Simulation summary

## Gd6UO12 [R-3]
r²SCAN results
max. atomic spin moment ms: 6.748 μB

## KRbMnF5 [Pmmm]
PBEsol results
max. atomic spin moment ms: 3.645 μB